| Crystal | System | Theory | Remark | Result |
|---|---|---|---|---|
| amorphous oxide with a metal composition of In:Ga:Zn = 1:2:1 | nearest metal to an H on metal at interstitial H (charge -1) | HSE06 ΔSCF on r2SCAN geometries | not checked against measurements; a learned potential made the glass; most sites include a lasting rearrangement of the glass; most sites probably have a lower form | 1σ spread of the Ga 2p core-level binding-energy shift over 15 sites where that atom is Ga 0.33 eV; 1σ spread of the Zn 2p core-level binding-energy shift over 12 sites where that atom is Zn 0.27 eV |
| indium gallium oxide (amorphous, 1 In per 5 Ga) | O atom (neighbours Ga at 1.84 Å (which has 4 O), Ga at 1.89 Å (3 O), In at 2.48 Å (6 O); 2.78 Å from the defect) at interstitial H (charge -1; as H on metal; nearest metals Ga at 1.6 Å, Ga at 2.9 Å, In at 3.4 Å, In at 3.4 Å and Ga at 3.5 Å) | LAK ΔSCF on r2SCAN geometries | not checked against measurements; a learned potential made the glass; usually not the lowest form at this charge; without the cell's charged background, about 0.2 eV higher per unit of positive charge | ΔBE(O 1s) relative to the O mean in the defect-free film -0.21 eV |
| unsupported (11-20) slab of corundum-type α-Ga2O3 (space group R-3c) containing 4 cation layers | Miller indices referred to a 5.0 × 5.0 × 13.4 Å cell, clean surface | r2SCAN+rVV10 | not checked against measurements | layer-averaged cation Bader charge (cation layer 1 from the surface, mean of top and bottom) 1.91 e; layer-averaged cation Bader charge (cation layer 2 from the surface, mean of top and bottom) 1.96 e |
| hydroxyl-covered (0001) face of alpha-Al2O3 bearing 15.3 bridged OH groups per square nanometre | C atom (in a molecule with no bond to the surface; bonded to H and 2 C; one of 5 alike) of intact adsorbed SiPh(OMe)3, at a coverage of 0.73/nm² | r2SCAN ΔSCF on r2SCAN+rVV10 geometries | its lab check passed, but had no case like this | binding energy Eb of the carbon 1s level with respect to the vacuum level of the surface without adsorbates (calibrated to one measured line) 289.72 eV |